First-principles data

AuCuNi3Sn2 (space group Cm) | PET-OMat-S (machine-learned potential) | ΔHf -0.02 eV atom⁻¹
K2Sn3Te5 (010) surface (space group C2/m), 9.0 Å thick | r2SCAN | IP 4.61 eV
Zr3Si2Ge (space group C2/c) | PET-OMAD-S (machine-learned potential) | polycrystalline shear wave velocity 3.593 km s⁻¹ | ΘD (elastic) 455.8 K
SiBiTe3 (space group P-31m) | PBEsol+D3 | volume 31.2 Å³/atom
BaZrAs2O8 (space group C2/m), strontium replacing barium, substituted fraction x = 1/4 | PBEsol | ΔE_sub 0.25 eV
HfSnS4 (space group Imma) | PBEsol | effective mass of electrons 0.26 m_e
Sc4Au2CuGa (11-20) surface (space group R-3m), 7.0 Å thick | HSE12s | DOS near EF (about ±0.2 eV) 0.523 states/eV per atom
Na2NiFeF7 weberite | PBEsol (remark: not the ground state) | maximum local spin moment 4.013 Bohr magnetons; vs measured: ordered moment = 5 μB (weberite, for Fe)
Co3IrSb4P4 (space group P1) | HSE06 | density 8.210 g/cc | mean nearest-neighbor separation 2.334 Å | lattice parameter a 5.983 Å | b-axis length 6.043 Å | c-axis lattice parameter 6.050 Å | mean nearest-neighbour (NN) distance of iridium for a coordination number of 7 2.499 Å
Pd3In (311) surface (space group Pm-3m), 7.2 Å thick | HISS | workfunction 4.53 eV
Ca4Nb4SnGe3 (space group Amm2) | r2SCAN | DOS near EF (about ±0.4 eV) 0.579 states/eV per atom | CaNbGe–CaNbSn mixing energy (I4/mmm endmembers as reference) 10.32 meV per atom
HfZr3Se6Te2 (space group P3m1), P substituting for Se (site 2 of 6), 1 in 18 | r2SCAN | DOS near EF (about ±0.4 eV) 0.140 states/eV per atom